compound	symmetry	case	method	remark	²⁷Al Fermi contact coupling A_iso [MHz]	²⁷Al dipolar hyperfine coupling b (A∥ = a_iso + 2b) [MHz]
α-Al2O3	R-3c	F on O's site next to a vacancy of Al, charge 0, spin 1, about C1 symmetry, nucleus: Al with 6 O at 1.84 to 2.00 Å, 1.87 Å from the atom with the most spin	DD-PBE0 on HSE06 geometries	the isotropic part lacks core polarization	-10.3	0.59
wurtzite AlN	P63mc	vacancy of Al, charge -1, spin 1, about Cs symmetry, nucleus: Al with 4 N at 1.87 to 1.93 Å, 1.87 Å from the atom with the most spin, mean of 2 alike	HSE06	the isotropic part lacks core polarization	-13.8	0.47